Calculated properties

## SrMn2O3 (Immm, No. 71)
r²SCAN+U, quasi-harmonic to first order results
average linear thermal expansion coefficient at 300 K (r2SCAN+U): 13.8 ×10⁻⁶ K⁻¹
linear expansion coefficient α averaged over 300–1000 K using r2SCAN with a Hubbard U correction: 15.1 ×10⁻⁶ K⁻¹
r2SCAN+U Grüneisen parameter γ at 300 K: 1.69
r2SCAN+U thermal pressure coefficient at 300 K: 4.56 MPa/K

## MgMnTi2O6 (R3)
r²SCAN+U, quasi-harmonic to first order results
average linear thermal expansion coefficient at 300 K (r2SCAN+U): 8.1 ×10⁻⁶ K⁻¹
linear expansion coefficient α averaged over 300–1000 K using r2SCAN with a Hubbard U correction: 9.7 ×10⁻⁶ K⁻¹
r2SCAN+U Grüneisen parameter γ at 300 K: 1.40
r2SCAN+U thermal pressure coefficient at 300 K: 4.10 MPa/K

## ilmenite-type NiMnO3
r²SCAN+U, quasi-harmonic to first order results
average linear thermal expansion coefficient at 300 K (r2SCAN+U): 6.9 ×10⁻⁶ K⁻¹
linear expansion coefficient α averaged over 300–1000 K using r2SCAN with a Hubbard U correction: 8.7 ×10⁻⁶ K⁻¹
r2SCAN+U Grüneisen parameter γ at 300 K: 1.32
r2SCAN+U thermal pressure coefficient at 300 K: 4.12 MPa/K